{"compound": "amorphous InGaZnO4", "system": "reaction Zn-O + H2O → Zn-OH + H-O of one molecule with one Zn-O bond, at one 2.05 Å bond picked for a low transition state, with the attacked Zn bonded to 4 O, and the leaving O to 2 Ga and 2 Zn at angles of 99°, 113° and 126° to the bond, in the product", "method": "r2SCAN+rVV10", "remark": "a learned potential made the glass; other bonds change too", "Zn–O distance (attacked atom to leaving atom) [Å]": 2.96, "interatomic distance from the attacked Zn center to the O of the reacting molecule [Å]": 1.90, "distance between the O of the molecule and the transferred H [Å]": 1.58, "leaving O–transferred H separation [Å]": 1.01}
{"compound": "a-Zn2SiO4", "system": "reaction Zn-O + H2O → Zn-OH + H-O of one molecule with one Zn-O bond, at one 1.93 Å bond picked for a low transition state, with the attacked Zn bonded to 4 O, and the leaving O to 1 Si and 2 Zn at angles of 107° and 117° to the bond, at the transition state", "method": "r2SCAN+rVV10", "remark": "a learned potential made the glass; other bonds change too; the attacked bond doesn't fully break", "Zn–O distance (attacked atom to leaving atom) [Å]": 1.97, "interatomic distance from the attacked Zn center to the O of the reacting molecule [Å]": 2.49, "distance between the O of the molecule and the transferred H [Å]": 1.67, "leaving O–transferred H separation [Å]": 0.99}